Calculated properties

Formula, Symmetry, System, Theory, Remark, Result, lab value
ordered PbZr0.5Ti0.5O3, "R3m, #160", -, r2SCAN, -, spontaneous polarisation 75.0 μC/cm²; switching barrier upper bound 24.7 meV/atom; polar well depth upper bound 24.7 meV/atom; ideal switching field upper bound 6.0 MV/cm; non-polar reference's energy above the crystal 24.7 meV/atom, "PbZr0.5Ti0.5O3 (alloy): spontaneous polarisation = 35.7 μC/cm² (film, on platinum, annealed at 700 C)"
B3Ca4LiN6, "Im-3m, #229", -, r2SCAN, -, formation energy -1.34 eV per atom, -
CaMgO7Si2Sr, "P21, #4", -, r2SCAN, -, strongest infrared line 1005 cm-1; strongest infrared line's intensity 1109 km/mol; total infrared intensity 6961 km/mol; highest polar longitudinal frequency 1086 cm-1, -
ordered Mg0.25Hg0.25Zn0.5S, "I-42m, #121", -, r2SCAN, -, electron Frohlich coupling 0.777; electron polaron binding 26 meV; electron polaron mass 0.24 m_e; hole Frohlich coupling 1.53; hole polaron binding 51 meV; hole polaron mass 1.0 m_e, -
Er(OH)3, P63/m, -, r2SCAN, -, isochoric specific heat at 298 K 0.494 J/(g K), -
LaP3Si, "P21/c, #14", -, r2SCAN, -, highest phonon frequency 536 cm-1; mean phonon frequency 254 cm-1; Debye temperature of the mean phonon frequency 487 K; widest phonon gap 54 cm-1; zero point energy 47.2 meV/atom; isochoric specific heat at 298 K 0.413 J/(g K), -
BaMoO4, I41/amd, -, r2SCAN, -, formation energy -2.73 eV per atom, "BaMoO4 (tetragonal, I41/a): formation enthalpy = -1538 kJ/mol"
antiperovskite AlCEr3, -, -, r²SCAN with spin–orbit coupling, "The undoped crystal's own electrons and holes change the coefficient by 10 μV/K or more up to 10²⁰ per cm³ at 300 K, up to 10²¹ at 600 K and up to 10²¹ at 900 K, and the second set's often at heavier doping and lower temperature too. Those values, of which some even have their sign reversed, hang on the overlap, and on giving electrons and holes the same relaxation time. r2SCAN can close a real gap. In the DFT code and without spin-orbit coupling, HSE06 gives these bands no gap", undoped carriers of each sign (300 K) 1.1e+20 per cm³; undoped carriers of each sign (600 K) 1.9e+20 per cm³; undoped carriers of each sign (900 K) 3.2e+20 per cm³, -
beta-ZnP2, P21/c, at 300 K, r2SCAN, -, frequency below which heat is carried (50%) 47 cm-1; frequency below which heat is carried (90%) 84 cm-1, -
Ba3InLaSe6, "R-3c, #167", at 600 K, r²SCAN+rVV10, -, cubic forces at classical thermal displacements percent of harmonic 27; four phonon percent of heat carrying phonons scattering 10; tunnelling percent of conductivity 32, -
InAlN2, Pna21, -, r2SCAN, -, refractive indices for light polarised (along a) 2.307; refractive indices for light polarised (along b) 2.347; refractive indices for light polarised (along c) 2.374, -
AgBi2CuO2Se2, "P-4m2, #115", p-type transport, HSE06 with spin–orbit coupling, -, Seebeck coefficient at 300 K (doping 1e+18 per cm³) 582 μV/K; Seebeck coefficient at 300 K (doping 1e+19 per cm³) 386 μV/K; Seebeck coefficient at 300 K (doping 1e+20 per cm³) 203 μV/K; Seebeck coefficient at 300 K (doping 1e+21 per cm³) 92 μV/K, -
Bi4MgTe7, P-3m1, -, r²SCAN+rVV10, -, rms displacement along one axis at 0 K (Bi) 0.038 Å; rms displacement along one axis at 0 K (Mg) 0.067 Å; rms displacement along one axis at 0 K (Te) 0.041 Å, -
AlVSbO6, P42nm, at 600 K, r²SCAN+U, -, frequency below which heat is carried in 100 nm grains (50%) 122 cm-1; frequency below which heat is carried in 100 nm grains (90%) 350 cm-1, -
HoMoO4Cl, C2/m, at 300 K, r2SCAN, -, frequency below which heat is carried in 100 nm grains (50%) 53 cm-1; frequency below which heat is carried in 100 nm grains (90%) 237 cm-1, -
Sr2NH, R-3m, at 300 K, r2SCAN, -, median free path (heat carriers) 37 nm; median speed (heat carriers) 2.5 km/s; median lifetime (heat carriers) 13 ps, -
rhombohedral perovskite Cl3CsGe, -, -, r²SCAN and r²SCAN+rVV10, signs depend on the cell's orientation, Pockels coefficient (r51) -18.9 pm/V; Pockels coefficient (r33) -14.1 pm/V; Pockels coefficient (r22) 10.9 pm/V; Pockels coefficient (r13) -9.45 pm/V, -
Al4CoLa, "Pmma, #51", -, HSE06 with spin–orbit coupling, -, "undoped Seebeck coefficient (a, 300 K) -18 μV/K; undoped Seebeck coefficient (a, 600 K) -27 μV/K; undoped Seebeck coefficient (a, 900 K) -28 μV/K; undoped Seebeck coefficient (b, 300 K) -17 μV/K; undoped Seebeck coefficient (b, 600 K) -16 μV/K; undoped Seebeck coefficient (b, 900 K) -8 μV/K", -
Ag2ZnSnTe2S2, Fmm2, electrons, r²SCAN with spin–orbit coupling, "The undoped crystal's own electrons and holes change the coefficient by 10 μV/K or more up to 10¹⁹ per cm³ at 300 K, up to 10²⁰ at 600 K and up to 10²⁰ at 900 K, and the second set's often at heavier doping and lower temperature too. Those values, of which some even have their sign reversed, hang on the overlap, and on giving electrons and holes the same relaxation time. r2SCAN can close a real gap. HSE06 gives these bands a gap of 0.24 eV", Seebeck coefficient at 600 K (doping 1e+18 per cm³) 9 μV/K; Seebeck coefficient at 600 K (doping 1e+19 per cm³) -7 μV/K; Seebeck coefficient at 600 K (doping 1e+20 per cm³) -93 μV/K; Seebeck coefficient at 600 K (doping 1e+21 per cm³) -56 μV/K, -
CaIn2P2, P63/mmc, at 600 K, r2SCAN, -, frequency below which heat is carried in 100 nm grains (50%) 61 cm-1; frequency below which heat is carried in 100 nm grains (90%) 163 cm-1, -
HgSe3Zn2, "Cc, #9", -, r²SCAN and r²SCAN+rVV10, -, highest polar longitudinal frequency 241 cm-1, -
BaO5PtSm2, "P4/mbm, #127", -, r2SCAN, -, mean on site force constant (Ba) 79 N/m; mean on site force constant (Sm) 218 N/m; mean on site force constant (Pt) 438 N/m; mean on site force constant (O) 170 N/m, -
C2HfZr, "P4/mmm, #123", -, PBEsol with spin–orbit coupling, -, electron phonon coupling lambda 0.16; three lowest branches share of lambda 21 %; superconducting temperature 0.00 K; superconducting temperature anisotropic 0.00 K; Sommerfeld coefficient with phonon enhancement 1.4 mJ/(K² mol of formula units); states of both spins at Fermi level 0.13 per eV per atom, -
clinobarylite (BaBe2O7Si2), -, at 300 K, r2SCAN, -, frequency below which heat is carried (50%) 69 cm-1; frequency below which heat is carried (90%) 462 cm-1, -
Mn2S4Sn, "Cmmm, #65", -, r2SCAN, -, mean on site force constant (Mn) 62 N/m; mean on site force constant (Sn) 189 N/m; mean on site force constant (S) 110 N/m, -
CaO4Se, "Cmce, #64", -, r2SCAN, -, highest phonon frequency 956 cm-1; highest longitudinal phonon frequency at gamma 956 cm-1; mean phonon frequency 389 cm-1; Debye temperature of the mean phonon frequency 746 K; widest phonon gap 351 cm-1; zero point energy 72.3 meV/atom, -
Y2Zn17, R-3m, -, r2SCAN, -, plasma energy 4.5 eV; root mean square Fermi speed 0.76 ×10⁶ m/s; coupling weighted logarithmic mean phonon energy 14 meV; coupling weighted root mean square phonon energy 16 meV; lambda times mean square phonon energy 76 meV²; phonon energy below which half of lambda lies 15 meV, -
O3PTl, "P21/c, #14", -, r2SCAN, -, energy above hull 0.0 meV/atom; cohesive energy 4.78 eV/atom; density 5.74 g/cm³; formation energy with spin-orbit coupling -1.947 eV/atom, -
BiSe2, "C2/m, #12", -, r²SCAN and r²SCAN+rVV10, -, static dielectric constant 48.9, -
NdRuSi2, "P21/m, #11", -, r2SCAN, -, superconducting temperature at other mu star without 4f moments (0.10) 2.0 K; superconducting temperature at other mu star without 4f moments (0.16) 0.54 K, -
Co2LiO4, "P2/m, #10", -, r²SCAN+U, -, "rms displacement at 298 K (O, a) 0.066 Å; rms displacement at 298 K (O, b) 0.065 Å; rms displacement at 298 K (O, c) 0.081 Å", -
Hf2CuGe4, Cmcm, -, r²SCAN with spin–orbit coupling, "The undoped crystal's own electrons and holes change the coefficient by 10 μV/K or more up to 10²¹ per cm³ at 300 K, up to 10²¹ at 600 K and up to 10²¹ at 900 K, and the second set's often at heavier doping and lower temperature too. Those values hang on the overlap, and on giving electrons and holes the same relaxation time", "undoped conductivity over relaxation time (c, 300 K) 280 ×10¹⁸ per Ω m s; undoped conductivity over relaxation time (c, 600 K) 280 ×10¹⁸ per Ω m s; undoped conductivity over relaxation time (c, 900 K) 280 ×10¹⁸ per Ω m s", -